Calculated properties

| Formula | Symmetry | Case | Functional | Remark | Result |
|---|---|---|---|---|---|
| Al2Ni3PdTi2 | P-4m2 | - | HSEsol+SOC | - | density of states within about 0.2 eV of the Fermi energy 0.573 states/eV per atom |
| RhV | Pm-3m | on the lattice of VCo | PBEsol+SOC | - | density of states within about 0.2 eV of the Fermi energy 1.500 states/eV per atom; largest local spin magnetic moment μ_spin 0.955 Bohr magnetons; highest atom-resolved orbital moment m_L in absolute value 0.001 Bohr magnetons |
| ScHf5 | P-62m | - | WC | - | density of states within about 0.2 eV of the Fermi energy 0.701 states/eV per atom |
| Sr2In | I4/mmm | - | HSE06 | - | density of states within about 0.2 eV of the Fermi energy 0.693 states/eV per atom; average Fermi velocity 5.506 10⁵ m/s |
| D022 Pt3Ta | - | - | SCAN+rVV10 | - | density of states within about 0.2 eV of the Fermi energy 0.358 states/eV per atom; average Fermi velocity 5.805 10⁵ m/s |
| AlInLa2Mg4O2 | I4/mmm | - | LDA (VWN) | - | density of states within about 0.2 eV of the Fermi energy 0.252 states/eV per atom |
| Au2NbV | P4/mmm | +1.5% biaxial strain in the (110) plane | PBEsol | - | density of states within about 0.2 eV of the Fermi energy 1.108 states/eV per atom; average Fermi velocity 3.505 10⁵ m/s; E(ε) − E(0) 7.223 meV per atom; direction-averaged in-plane stress σ_ip (positive for tension) 4.678 GPa |
| NbVW | P3m1 | - | TM | - | density of states within about 0.2 eV of the Fermi energy 1.139 states/eV per atom; average Fermi velocity 3.740 10⁵ m/s |
| NNb | Pm-3m | - | optB88-vdW | - | density of states within about 0.2 eV of the Fermi energy 0.849 states/eV per atom |
| OV | P4/nmm | - | LDA | - | density of states within about 0.2 eV of the Fermi energy 0.676 states/eV per atom; average Fermi velocity 3.821 10⁵ m/s |
| B11 TiAu | P4/nmm | - | TPSS | - | density of states within about 0.2 eV of the Fermi energy 0.528 states/eV per atom; average Fermi velocity 4.087 10⁵ m/s |
| CoIrSi2 | Pmn21 | - | HISS | - | density of states within about 0.2 eV of the Fermi energy 0.046 states/eV per atom |
| FPdSe2 | C2221 | +2% uniaxial strain along [100] | PBEsol | - | density of states within about 0.2 eV of the Fermi energy 0.550 states/eV per atom; E(ε) − E(0) 0.822 meV per atom; uniaxial tensile stress (negative in compression) 0.734 GPa |
| Ge2HfPt2 | I4/mmm | - | HSE06 | - | density of states within about 0.2 eV of the Fermi energy 0.330 states/eV per atom |
| Rh2CuInB | P4/mmm | - | HSE06 | - | density of states within about 0.2 eV of the Fermi energy 0.181 states/eV per atom |
| CRhV2 | R-3m | - | r2SCAN+SOC | - | density of states within about 0.2 eV of the Fermi energy 0.757 states/eV per atom; average Fermi velocity 3.385 10⁵ m/s |
| A15 GeV3 | Pm-3n | -2.4% uniaxial strain along [110] | r²SCAN | - | density of states within about 0.2 eV of the Fermi energy 1.306 states/eV per atom; E(ε) − E(0) 2.940 meV per atom; uniaxial tensile stress (negative in compression) -3.500 GPa |
| Mo4Re2TaTi | R-3m | - | rVV10 | - | density of states within about 0.2 eV of the Fermi energy 0.442 states/eV per atom |
| PtSr4 | P2/m | on the lattice of Ba4Pt | r²SCAN | - | density of states within about 0.2 eV of the Fermi energy 0.771 states/eV per atom |
| NiTiZr2 | P4/mmm | - | PBEsol | - | density of states within about 0.2 eV of the Fermi energy 0.996 states/eV per atom; average Fermi velocity 2.834 10⁵ m/s; G_VRH 43.03 GPa; Young's modulus E in the Hill approximation 115.8 GPa; c11 199.1 GPa; c12 77.51 GPa |
| Ni3Sn-type InNi3 | - | +1.5% biaxial strain in the (11-20) plane | WC | - | density of states within about 0.2 eV of the Fermi energy 1.165 states/eV per atom; degree of spin polarisation around E_F -37.91 %; largest local spin magnetic moment μ_spin 0.182 Bohr magnetons |
| Ti2SiC | P4/mmm | +0.5% uniaxial strain along [100] | r²SCAN | - | density of states within about 0.2 eV of the Fermi energy 0.160 states/eV per atom; average Fermi velocity 3.976 10⁵ m/s; E(ε) − E(0) 0.253 meV per atom; uniaxial tensile stress (negative in compression) 1.201 GPa |
| HfRh4Ta3 | Cm | - | r²SCAN | - | density of states within about 0.2 eV of the Fermi energy 0.750 states/eV per atom |
| Ta2Mo3VC3 | P3m1 | - | LDA | - | density of states within about 0.2 eV of the Fermi energy 0.451 states/eV per atom |
| FeTi2V3 | R-3m | - | HSE12 | - | density of states within about 0.2 eV of the Fermi energy 0.363 states/eV per atom |
| Au2In2Lu | I4/mmm | - | optB86b-vdW | doubtful | density of states within about 0.2 eV of the Fermi energy 0.442 states/eV per atom |
| GeTa2 | I4/mmm | - | rVV10 | - | density of states within about 0.2 eV of the Fermi energy 0.482 states/eV per atom; average Fermi velocity 5.262 10⁵ m/s |
| Cd2HgSn2Te5 | Imm2 | - | PBEsol | doubtful | density of states within about 0.2 eV of the Fermi energy 0.276 states/eV per atom |
| Rh | Fm-3m | - | MS2 | - | density of states within about 0.2 eV of the Fermi energy 1.173 states/eV per atom; average Fermi velocity 6.443 10⁵ m/s |
| Ba2NbO6Zr | Fm-3m | at 6 GPa | LDA (VWN) | - | density of states within about 0.2 eV of the Fermi energy 0.201 states/eV per atom |
| Al2Fe7 | P-3m1 | +1.2% biaxial strain in the (0001) plane | r²SCAN | - | density of states within about 0.2 eV of the Fermi energy 0.494 states/eV per atom; degree of spin polarisation around E_F -39.86 %; largest local spin magnetic moment μ_spin 2.696 Bohr magnetons; E(ε) − E(0) 3.981 meV per atom; direction-averaged in-plane stress σ_ip (positive for tension) 4.364 GPa |
| Pd2SrZr | P4/mmm | -1.5% biaxial strain in the (001) plane | r²SCAN | - | density of states within about 0.2 eV of the Fermi energy 0.634 states/eV per atom; average Fermi velocity 4.277 10⁵ m/s; E(ε) − E(0) 4.558 meV per atom; direction-averaged in-plane stress σ_ip (positive for tension) -2.148 GPa |